Computed values

At the r²SCAN+D3(BJ)-ATM level, ZrTiAg(001) surface in P4/nmm, no. 129 (9.3 Å film) shows a γ_surf of 1.62 J/m^2.

According to HSE06, ordered Ga₀.₅Al₀.₅Cl₂(001) surface in P2₁/c, no. 14 (9.4 Å film) (remark: doubtful: it includes the strain energy of another functional's geometry) has a γ_surf of 0.01 J/m^2.

At the PBEsol level, LaAuZn₂In(100) surface in I4̄m2, no. 119 (4.4 Å film) shows a γ_surf of 1.01 J/m^2.

According to HSE06, the (110) surface of V3Mo2Ru in P4/mmm (8.5 Å film) (remark: doubtful: it includes the strain energy of another functional's geometry) has a γ_surf of 3.11 J/m^2.

At the HISS+SOC level, AuCuGa₂O₄(112̄0) surface in P6̄m2, no. 187 (7.5 Å film) (remark: doubtful: it includes the strain energy of another functional's geometry) shows a γ_surf of 1.06 J/m^2.

According to HSE06, the (110) surface of LaSc2Al3 in P4/mmm (7.3 Å film) (remark: doubtful: it includes the strain energy of another functional's geometry) has a γ_surf of 1.20 J/m^2.

According to N12, the (100) surface of SrZn2GeSi in I4mm (4.3 Å film) (remark: doubtful: it includes the strain energy of another functional's geometry) has a γ_surf of 0.89 J/m^2.

At the BEEF-vdW level, the (001) face of dihafnium nitride (Hf₂N) in Pnnm, no. 58 (6.4 Å film) (remark: doubtful: it includes the strain energy of another functional's geometry) shows a γ_surf of 2.42 J/m^2.

At the r²SCAN level, the (11-20) surface of RbMgCrBr6 in P312 (13.3 Å film) shows a γ_surf of 0.22 J/m^2.

At the HSE06 level, RuNi(112̄0) surface in P3m1, no. 156 (6.6 Å film) (remark: doubtful: it includes the strain energy of another functional's geometry) shows a γ_surf of 2.90 J/m^2.

According to r²SCAN+SOC, MgPd₆Ga₈(101̄1) surface in R3̄, no. 148 (11.8 Å film) (remark: doubtful: it includes the strain energy of another functional's geometry) has a γ_surf of 1.30 J/m^2.

According to PBEsol, Sr₃Zn₃Ga(010) surface in P1̄, no. 2 (11.1 Å film) has a γ_surf of 0.45 J/m^2.